DFT results

According to GGA-PBEsol, La$_{2}$CuIn in Fm$\bar{3}$m has a heat of formation of -0.2 eV atom⁻¹.
At the r²SCAN level, YMgAuO3 in P21/c shows a heat of formation of -2.5 eV atom⁻¹.